Simulation summary

Q: What does r2SCAN ΔSCF give for the Va_{W}–Va_{W} complex in 2H-WSe2 (space group P6_3/mmc, #194) (2H polytype, at the measured lattice, charge 0, atom: W with 6 Se at 2.47 to 2.55 Å, 3.2 Å from the defect) (remark: such values missed their lab check, which had only other elements)?
A: The change in tungsten 4f binding energy from its perfect-crystal value is 0.13 eV, the W 4f BE shift due to initial-state effects, relative to the perfect lattice is 0.23 eV and the screening contribution to the W 4f binding-energy shift with respect to the pristine crystal is -0.10 eV.